amorphous 4:2:3 indium-gallium-zinc oxide, O atom (bonded to 2 In and 2 Ga; 3.52 Å from the defect) at an O vacancy holding two H (charge +2; as one H on metal and a hydroxyl; the missing O was bonded to 3 In and 1 Zn; nearest metals In at 2.0 Å, Zn at 2.1 Å, In at 2.3 Å, In at 2.7 Å and Ga at 3.1 Å); DFT-r2SCAN (remark: such values missed their lab check; a learned potential made the glass); nuclear quadrupole coupling constant C_Q of ¹⁷O 3.12 MHz; electric-field-gradient (EFG) asymmetry η 0.62
In-Zn-O in the amorphous phase (In:Zn at. ratio 2:1), O atom (bonded to 1 In and 2 Zn at 1.88 to 2.07 Å), quenched structure 2, no defects; r2SCAN with semicore states (remark: such values missed their lab check; a learned potential made the glass; the sign means little, as η is near 1); nuclear quadrupole coupling constant C_Q of ¹⁷O 2.39 MHz
amorphous InGaZnO4, O atom (bonded to 2 In and 2 Ga; 2.55 Å from the defect) at an O vacancy holding two H (charge 0; as two H on metals; the missing O was bonded to 3 In and 1 Zn; nearest metals In at 1.8 Å, Zn at 2.0 Å, In at 2.2 Å, In at 2.6 Å and Ga at 3.5 Å); LAK on r2SCAN geometries (remark: such values missed their lab check; a learned potential made the glass; includes a lasting rearrangement of the glass); nuclear quadrupole coupling constant C_Q of ¹⁷O -0.91 MHz
amorphous 3:1:2 indium-gallium-zinc oxide, O atom (bonded to 1 In and 2 Ga; 2.86 Å from the defect) at an O vacancy holding two H (charge +2; as one H on metal and a hydroxyl; the missing O was bonded to 2 In, 1 Ga and 1 Zn; nearest metals In at 2.0 Å, In at 2.2 Å, Ga at 2.2 Å, Zn at 2.9 Å and Ga at 3.4 Å); LAK on r2SCAN geometries (remark: such values missed their lab check; a learned potential made the glass); nuclear quadrupole coupling constant C_Q of ¹⁷O 4.30 MHz
amorphous In-Ga oxide (In:Ga = 2:1), O atom (bonded to 2 In and 1 Ga; 2.68 Å from the defect) at interstitial H (charge -1; as H on metal; nearest metals In at 1.8 Å, In at 2.2 Å, Ga at 2.3 Å, In at 2.6 Å and Ga at 3.5 Å); HSE06 on r2SCAN geometries (remark: such values missed their lab check; a learned potential made the glass; usually not the lowest form at this charge); nuclear quadrupole coupling constant C_Q of ¹⁷O 5.96 MHz
amorphous 10:1:1 indium-gallium-zinc oxide, O atom (of a hydroxyl; neighbours In at 2.08 Å (which has 5 O), In at 2.13 Å (6 O); H at 0.970 Å; 0.97 Å from the defect) at interstitial H (charge +1; as a hydroxyl; nearest metals In at 2.5 Å, In at 2.7 Å, Ga at 2.7 Å, In at 2.8 Å and In at 2.9 Å); LAK on r2SCAN geometries (remark: such values missed their lab check; a learned potential made the glass; includes a lasting rearrangement of the glass); nuclear quadrupole coupling constant C_Q of ¹⁷O -5.93 MHz; electric-field-gradient (EFG) asymmetry η 0.71
amorphous In-Zn oxide (In:Zn = 1:1), O atom (bonded to 2 In and 2 Zn; 2.78 Å from the defect) at an O vacancy holding one H (charge +1; as H on metal; the missing O was bonded to 1 In and 3 Zn; nearest metals Zn at 1.9 Å, Zn at 2.0 Å, Zn at 2.2 Å, In at 2.4 Å and Zn at 3.0 Å); LAK on r2SCAN geometries (remark: such values missed their lab check; a learned potential made the glass); nuclear quadrupole coupling constant C_Q of ¹⁷O -2.08 MHz
Ga-Zn-O in the amorphous phase (Ga:Zn at. ratio 2:1), O atom (bonded to 2 Ga and 2 Zn; 2.63 Å from the defect) at an O vacancy (charge 0; the missing O was bonded to 3 Ga; nearest metals Ga at 1.6 Å, Ga at 1.7 Å, Ga at 2.4 Å, Ga at 2.8 Å and Zn at 3.1 Å); DFT-r2SCAN (remark: such values missed their lab check; a learned potential made the glass; includes a lasting rearrangement of the glass); nuclear quadrupole coupling constant C_Q of ¹⁷O 3.34 MHz; electric-field-gradient (EFG) asymmetry η 0.65
amorphous 1:1:2 indium-gallium-zinc oxide, O atom (bonded to 2 In and 2 Zn; 3.20 Å from the defect) at an O vacancy holding one H (charge +1; as H on metal; the missing O was bonded to 2 In and 2 Zn; nearest metals In at 1.9 Å, Zn at 2.5 Å, In at 2.6 Å, Zn at 3.0 Å and Zn at 3.4 Å); DFT-r2SCAN (remark: such values missed their lab check; a learned potential made the glass); nuclear quadrupole coupling constant C_Q of ¹⁷O -0.88 MHz; electric-field-gradient (EFG) asymmetry η 0.69
glassy In2O3, O atom (bonded to 3 In; to 4 In without the defect; 1.48 Å from the defect) at an O vacancy (charge +2; the missing O was bonded to 4 In; nearest metals In at 2.2 Å, In at 2.3 Å, In at 2.3 Å, In at 2.7 Å and In at 3.6 Å); DFT-r2SCAN (remark: such values missed their lab check; a learned potential made the glass; includes a lasting rearrangement of the glass); nuclear quadrupole coupling constant C_Q of ¹⁷O 3.33 MHz; electric-field-gradient (EFG) asymmetry η 0.03
amorphous 3:1:1 indium-gallium-zinc oxide, O atom (bonded to 4 In; 3.72 Å from the defect) at interstitial H (charge -1; as a hydroxyl; nearest metals In at 2.7 Å, In at 2.7 Å, In at 3.0 Å, In at 3.3 Å and In at 3.5 Å); HSE06 on r2SCAN geometries (remark: such values missed their lab check; a learned potential made the glass; it may ionize in a larger cell; metals trap two of the electrons, and in HSE06 such forms are almost never as stable as charge +1); nuclear quadrupole coupling constant C_Q of ¹⁷O 2.84 MHz
In-Ga-O in the amorphous phase (In:Ga at. ratio 1:1), O atom (bonded to 3 In and 1 Ga; to 2 In and 2 Ga without the defect; 2.51 Å from the defect) at interstitial H (charge -1; as H on metal; nearest metals Ga at 1.7 Å, Ga at 2.2 Å, In at 2.3 Å, In at 2.9 Å and Ga at 3.1 Å); LAK on r2SCAN geometries (remark: such values missed their lab check; a learned potential made the glass; usually not the lowest form at this charge; includes a lasting rearrangement of the glass); nuclear quadrupole coupling constant C_Q of ¹⁷O 2.38 MHz
amorphous 1:3:6 indium-gallium-zinc oxide, O atom (bonded to 2 In and 1 Ga at 1.84 to 2.20 Å), quenched structure 3, no defects; LAK on r2SCAN geometries (remark: such values missed their lab check; a learned potential made the glass); nuclear quadrupole coupling constant C_Q of ¹⁷O 5.02 MHz
amorphous In-Ga-Zn oxide (In:Ga:Zn = 5:1:3), O atom (bonded to 3 In; 3.84 Å from the defect) at interstitial H (charge -1; as H on metal; nearest metals In at 2.0 Å, In at 2.0 Å, Zn at 2.4 Å, Zn at 2.8 Å and In at 3.6 Å); DFT-r2SCAN (remark: such values missed their lab check; a learned potential made the glass; usually not the lowest form at this charge); nuclear quadrupole coupling constant C_Q of ¹⁷O 6.06 MHz; electric-field-gradient (EFG) asymmetry η 0.27
amorphous In-Ga-Zn oxide (In:Ga:Zn = 2:2:1), O atom (bonded to 4 In and 1 Ga; 3.06 Å from the defect) at interstitial H (charge -1; as H on metal; nearest metals Zn at 1.6 Å, In at 2.1 Å, Ga at 2.7 Å, In at 2.8 Å and In at 3.3 Å); DFT-r2SCAN (remark: such values missed their lab check; a learned potential made the glass; usually not the lowest form at this charge; includes a lasting rearrangement of the glass); nuclear quadrupole coupling constant C_Q of ¹⁷O 2.21 MHz; electric-field-gradient (EFG) asymmetry η 0.49
glassy Ga2O3, O atom (bonded to 3 Ga at 1.84 to 1.87 Å), quenched structure 4, no defects; HSE06 on r2SCAN geometries (remark: such values missed their lab check; a learned potential made the glass); nuclear quadrupole coupling constant C_Q of ¹⁷O 6.01 MHz